Computed values

compound	case	functional	remark	result
HF-adsorbed a-HfO2 (2.5 HF/nm², initially bare surface)	in-plane supercell area: 1.20 nm2	r2SCAN+rVV10	a rebuilt layer, which a real surface needn't reach; one patch of a glass that a learned potential made	mean Bader charge (added F bonded to 2 Hf) -0.78 e; mean F-Hf bond length (added F bonded to 2 Hf) 2.131 Å
restructured amorphous Si3N4 surface bearing NH2 and NH following uptake of 5.2 HF per nm²	in-plane supercell area: 1.16 nm2	r2SCAN+rVV10	a rebuilt layer, which a real surface needn't reach; one patch of a glass that a learned potential made	mean Bader charge (added F bonded to 1 Si) -0.89 e; mean F-Si bond length (added F bonded to 1 Si) 1.609 Å
mixed Cl/F-terminated Si(100)-(2×1), made from the one-Cl-per-dimer-atom surface by replacing 1.7 Cl per nm² with F	in-plane supercell area: 1.18 nm2	r2SCAN+rVV10	-	mean Bader charge (added F bonded to 1 Si) -0.87 e; mean F-Si bond length (added F bonded to 1 Si) 1.602 Å
rearranged OH-terminated amorphous Al2O3 with 5.4 OH/nm² replaced by F	in-plane supercell area: 1.11 nm2	r2SCAN+rVV10	a rebuilt layer, which a real surface needn't reach; one patch of a glass that a learned potential made	mean Bader charge (added F bonded to 1 Al) -0.88 e; mean F-Al bond length (added F bonded to 1 Al) 1.684 Å
rearranged OH-terminated amorphous SiO2 with 4.1 OH/nm² replaced by F	in-plane supercell area: 1.45 nm2	r2SCAN+rVV10	a rebuilt layer, which a real surface needn't reach; one patch of a glass that a learned potential made	mean Bader charge (added F bonded to 1 Si) -0.86 e; mean F-Si bond length (added F bonded to 1 Si) 1.567 Å